Calculated properties

Formula & Case & Theory & Remark & ⁷¹Ga quadrupole coupling constant (C_Q) [MHz] \\
\hline
a-InGaZnO$_4$ model prepared by cooling at 3 K/ps & Ga atom (bonded to 4 O; 3.58 Å from the defect) at interstitial H (charge -1; as H on metal; nearest metals In at 1.8 Å, Zn at 1.9 Å, Zn at 2.1 Å, Zn at 2.3 Å and In at 3.2 Å) & HSE06 on r2SCAN geometries & such values missed their lab check; a learned potential made the glass; usually not the lowest form at this charge; includes a lasting rearrangement of the glass & 17.7 \\